First-principles data

r²SCAN+D3(BJ)-ATM predicts that AlGa2In2P5 (No. 44) has a formation enthalpy of -0.49 eV per atom.

PET-MAD-S 1.6 (machine-learned potential) predicts that AlGa2HgBa (No. 119) has a formation enthalpy of -0.44 eV per atom.

HSE gives Sn2Ge7Si (Imm2) a formation enthalpy of 0.05 eV per atom.

r²SCAN+D3(BJ)-ATM gives IrLiS2 (No. 164) a formation enthalpy of -0.97 eV per atom.

r²SCAN+D3(BJ) predicts that ScAcSO6 (No. 149) has a formation enthalpy of -2.58 eV per atom.

r²SCAN+D3(BJ) gives Y2CBr2 (R-3m) a formation enthalpy of -1.71 eV per atom.

GGA-PBEsol predicts that Hf3NbCN2 (I4mm) has a formation enthalpy of -1.26 eV per atom.

HSE gives WZrSSe3 (No. 156) (remark: doubtful: it includes the strain energy of another functional's geometry) a formation enthalpy of -0.97 eV per atom.